r²SCAN+rVV10 gives 1L WS2/Zn (10-10) a change of vacuum level on adding the sheet of 0.125 eV.

r²SCAN+rVV10 gives 1L phosphorene/Zn (10-10) a change of vacuum level on adding the sheet of 0.072 eV.

r²SCAN+rVV10 gives 1L WSi2N4/Zn (10-10) a change of vacuum level on adding the sheet of -0.326 eV.

r²SCAN+rVV10 gives 1L GeS/Cd (10-10) a change of vacuum level on adding the sheet of 0.007 eV.